Computed values

At the r²SCAN level, a defect pair of In replacing Hf and S replacing O in baddeleyite-type HfO2 (defect charge +1, O site with CN = 3, host d(O–Hf) = 2.04–2.14 Å) shows an atoms-in-molecules (AIM) charge of one oxygen atom 2.0 Å from the defect's center of -1.17 e, a Bader charge of one O atom 2.4 Å from the defect center (lower value of the 2 types at that distance) of -1.35 e, an O QTAIM charge (single atom, 2.4 Å from the defect centre, higher-valued of 2 site types there) of -1.28 e, an atoms-in-molecules (AIM) charge of one oxygen atom 2.6 Å from the defect's center of -1.34 e, an atoms-in-molecules (AIM) charge of one hafnium atom 2.9 Å from the defect's center of 2.61 e and an atoms-in-molecules (AIM) charge of one hafnium atom 3.0 Å from the defect's center of 2.56 e.

According to r2SCAN on r2SCAN+rVV10 geometries, a surface O atom (bonded to H and Si, and to Ta of the adsorbate; donating an H bond to O; 0.2 Å below the adsorbate-free surface's top heavy atom) beside intact adsorbed TaBr5 on (101) surface of α-cristobalite SiO2 with a single-silanol density of 4.9 nm⁻² (adsorption density 0.61 nm⁻²) has a Bader atomic charge q(O) in the electronic ground state of -1.49 e and a q_Bader(O) with the core hole (hole charge included) of -1.08 e.